DFT results

WO2Cl2 in No. 26, -1% [100] uniaxial strain by DFT-PBEsol (remark: doubtful) => electron effective mass 0.65 m_e
ordered W0.75Mo0.25S0.5Se1.5 in No. 156, under uniaxial strain of +2.4% in the [11-20] direction, other dimensions fixed by PBE+D3(BJ) => mean distance to the nearest neighbour 2.489 Å, shortest distance from Mo to its first shell of neighbours 2.517 Å, longest distance from Mo to its first shell of neighbours 2.533 Å
cubic ZnTe, biaxial ε_∥ = -1.5%, (001) plane by LAK => energy relative to the unstrained cell 2.452 meV/atom, mean in-plane stress, positive in tension -1.000 GPa
SbTe in Fm-3m, started as rocksalt by AM05 => density of states within about 0.2 eV of the Fermi level 0.658 states/eV per atom